Calculated properties

Formula; Space group; Case; Theory; Remark; Result
Ga₆S₆Te₂Se; No. 12; -; HSE06+D3(BJ); -; electronic DOS in a window of about ±0.4 eV centered on the Fermi energy 0.174 states/eV per atom
Zr₈C₃N₄; No. 12; neutral C-on-N antisite defect (C_N) (site 3 of 3), 30-atom cell; r²SCAN; -; electronic DOS in a window of about ±0.4 eV centered on the Fermi energy 0.230 states/eV per atom
AuF₂ (gold fluoride); No. 64; -; HSE06+D3(BJ); -; electronic DOS in a window of about ±0.4 eV centered on the Fermi energy 0.299 states/eV per atom
Y3Rh9Sn3Si2; P-62m; -; optB88-vdW; -; electronic DOS in a window of about ±0.4 eV centered on the Fermi energy 0.299 states/eV per atom
Pt5NiGe4; Amm2; neutral Pt vacancy (site 3 of 3), 30-atom cell; HSE; -; electronic DOS in a window of about ±0.4 eV centered on the Fermi energy 0.302 states/eV per atom
Ba₂Pd₆AuB (barium palladium gold boride); No. 166; Co-for-Pd substitution (Co_Pd), 1 in 24; r²SCAN; -; "electronic DOS in a window of about ±0.4 eV centered on the Fermi energy 0.280 states/eV per atom; spin polarization P close to the Fermi level -5.61 %; cell spin magnetic moment 1.774 μB; largest atomic spin magnetic moment 1.827 μB"
W2RhAl5; P4/mmm; neutral Al-on-Rh antisite, 32-atom cell; GGA-PBEsol; -; electronic DOS in a window of about ±0.4 eV centered on the Fermi energy 0.521 states/eV per atom
CaIn5O8; F-43m; Zn substituting for In (4-fold site), 1 in 20; r²SCAN; doubtful: the k-mesh, or the interpolation on it, may be too coarse; electronic DOS in a window of about ±0.4 eV centered on the Fermi energy 0.080 states/eV per atom
Co2ZnGe; P4/mmm; -; GGA-PBEsol; -; electronic DOS in a window of about ±0.4 eV centered on the Fermi energy 0.608 states/eV per atom
Ca2RuSi2; C2/m; -; r²SCAN; -; electronic DOS in a window of about ±0.4 eV centered on the Fermi energy 0.490 states/eV per atom
Ag₂CuSbS₄; No. 121; -; HSE; doubtful: the average over energy may be far from the value at the Fermi level itself, and can even change the other way; electronic DOS in a window of about ±0.4 eV centered on the Fermi energy 0.017 states/eV per atom
Ag₁₅In₄Bi intermetallic; No. 123; neutral In vacancy (V_In) (site 1 of 2), 40-atom cell; r²SCAN; -; electronic DOS in a window of about ±0.4 eV centered on the Fermi energy 0.295 states/eV per atom
Ti2InN; P63/mmc; As substituting for In, 12.5% As; DFT-LDA; -; electronic DOS in a window of about ±0.4 eV centered on the Fermi energy 0.568 states/eV per atom
MoVS₄ (molybdenum vanadium sulfide); -; I-for-S substitution (I_S) (next to 2 Mo and 1 V) in a sheet, 1 in 24; HISS; -; electronic DOS in a window of about ±0.4 eV centered on the Fermi energy 0.192 states/eV per atom
LaPt₂Ga intermetallic; No. 62; Pd-for-Pt substitution (Pd_Pt) (5-fold site), 1 in 16; HSE; -; electronic DOS in a window of about ±0.4 eV centered on the Fermi energy 0.412 states/eV per atom
Mo₅Ag₂ intermetallic; No. 139; -; rVV10; -; electronic DOS in a window of about ±0.4 eV centered on the Fermi energy 0.832 states/eV per atom